{"compound": "Sr(AsF6)(BF4)", "space_group": "Pnma", "method": "r2SCAN", "electron m* (∥ b) [mₑ]": 1.2, "electron m* (∥ c) [mₑ]": 1.3, "electron effective mass me* along the a direction [mₑ]": 1.4}
{"compound": "hexagonal HfRuGe", "space_group": "P-62m", "method": "r2SCAN", "elastic constant C11 [GPa]": 339, "elastic constant C12 [GPa]": 136, "elastic constant C13 [GPa]": 142, "elastic constant C33 [GPa]": 306, "elastic constant C44 [GPa]": 110}
{"compound": "orthorhombic RbCe₂AgSe₄", "space_group": "Cmcm", "method": "r2SCAN+rVV10", "normalized first moment of the occupied Ce 4f projected density of states about the VBM [eV]": -0.22, "Se 4p orbital occupancy per atom": 4.7, "normalized first moment of the occupied Se 4p projected density of states about the VBM [eV]": -2.73}
{"compound": "tetragonal ordered Au₂Ga₀.₅Al₀.₅", "space_group": "P4/mmm", "method": "r2SCAN", "Al NQCC (absolute value) [MHz]": 1.80, "highest Al NQR frequency [MHz]": 0.540}